formula  functional  remark  calculated Tauc gap [eV]
amorphous germanium-arsenic-sulfur (35 at.% Ge, 26 at.% As and 39 at.% S)  r²SCAN with HSE06's shift  a learned potential made the glass; this method failed a lab check: Tauc gap, between like materials  0.980